{"compound": "rhombohedral La5NiSe4", "space_group": "R-3m", "method": "r²SCAN+rVV10", "maximum local magnetic moment [μ_B]": 0.24, "magnetisation μ_0M [T]": 0.04, "absolute spin polarisation at the Fermi level [%]": 5, "E(lowest non-FM order) − E(FM) [meV per magnetic atom]": 1}
{"compound": "orthorhombic K2Ag2SnSe4", "space_group": "Ibam", "method": "r2SCAN", "calculated minimum vertical gap between the valence and conduction bands [eV]": 1.25}